Simulation summary

We ran r2SCAN+U+V on FeWCl6 (Cc) (element: W) and found that its average Hubbard interaction ⟨U⟩ by the linear-response (LR) method at the r2SCAN level is 3.62 eV and its average metal–ligand intersite Hubbard V from linear response (r2SCAN) is 0.65 eV.
We ran r2SCAN+rVV10 on BaZnSiS4 (I222) and found that its total magnetic moment per atom is 0.00 μB per atom.